Calculated properties

1. 2H-MoSe2 (P63/mmc) with P on 1% of the Se sites (3.2×10²⁰ cm⁻³), bulk layered crystal, periodic array of neutral dopants, at the undoped r2SCAN+rVV10 lattice, no spin-orbit coupling: r²SCAN on r²SCAN+rVV10 geometries (remark: the same calculation in HSE06 missed its lab check) calculated doped-minus-undoped band gap difference using the host-like band edges -0.047 eV
2. ZB GaAs, gallium-site ruthenium (Ru_Ga), lowest-energy configuration for each charge state: HSE06 relaxation volume in charge state 0 -3.8 Å^3, lower bound over defect orientations of the formation energy change per unit tensile biaxial strain in the (001) plane, defect charge 0 -16 meV/%, maximum dE_f/dε over defect orientations for biaxial tensile strain in the (001) plane, charge state 0 38 meV/%, lowest slope of formation energy vs. tensile strain among defect orientations, uniaxial stress along [110], charge 0 -42 meV/%, strain sensitivity of the defect formation energy under [110] uniaxial tensile stress, signed maximum over orientations (q = 0) 27 meV/%
3. phosphorus-doped 2H-MoTe2 (P63/mmc) at a doping level of 4.1×10²⁰ atoms/cm³ (1.56% Te-site substitution), bulk layered compound, periodic impurities in the neutral charge state, lattice vectors from r2SCAN+rVV10 before doping, SOC off: r²SCAN on r²SCAN+rVV10 geometries (remark: not checked against measurements; its carriers are neither clearly free nor bound) M_tot per dopant 0.98 μB, local spin moment m_P 0.16 μB, magnetic moment μNN on the neighbors of P 0.18 μB
4. anosovite-type Ta3N5, platinum interstitial (Pt_i): DD-RSH-CAM (remark: a lower state may be missing; spin-orbit coupling matters here, and is left out; less sure for a partly filled d or f shell; a charge may not be stable; this method missed its lab check) trap level Et − Ev (4+/2+) 0.06 eV, trap depth Ec − Et (4+/2+) 2.25 eV
5. HF–H3PO4 mixed-etchant cleavage of the Si-O bond of Si(OH)F2-OH in aqueous solution, 3 additional explicit water molecules, 1 M preassociated etchant, associative pathway: PBE0-D3(BJ)/SMD//B3LYP-D4 (remark: this method missed its lab check; the change with temperature is unreliable) log10 of the pseudo-first-order Eyring rate constant per bond in s⁻¹ at 80 °C and 1 mol/L preassociated etchant 6.1, log10 of the pseudo-first-order Eyring rate constant per bond in s⁻¹ at 160 °C and 1 mol/L preassociated etchant 5.5
6. β-Ga2O3, iron–sulfur complex (Fe_Ga–S_O), charge 0, spin 5/2, on the O site with 3 Ga at a mean 1.91 Å and the Ga site with 6 O at a mean 2.00 Å, about C1 symmetry, nucleus: O with 2 Ga at 1.84 Å and 1 Fe at 1.94 Å, 1.94 Å from the atom with the most spin: PBEsol on HSE06 geometries isotropic hyperfine parameter a for ¹⁷O -17.1 MHz, ¹⁷O dipolar hyperfine coupling T (A∥ = a_iso + 2T) -1.13 MHz, ¹⁷O quadrupole coupling constant 5.24 MHz, spin-up minus spin-down electron count in the atom's Voronoi cell 0.160 electrons
7. atomic N adsorbed on Ge(100)-(2×1), with one SH and one H on each dimer, and every SH on the same side of the row, coverage 0.78 per nm², reacted: NH2 (with H2 from the surface, on Ge): RPBE-D3//r²SCAN+rVV10 (remark: not checked against measurements; other products may be lower) reactive adsorption energy relative to the gas-phase molecule (negative = exothermic) -4.75 eV
8. gaseous AsS2, name: arsenic disulfide: binary-encounter-Bethe (BEB) theory on Hartree-Fock orbitals with an ωB97M-V threshold (remark: this method missed its lab check; its ionization threshold is unsure) total electron-impact ionization cross section at the peak 10.9 Å²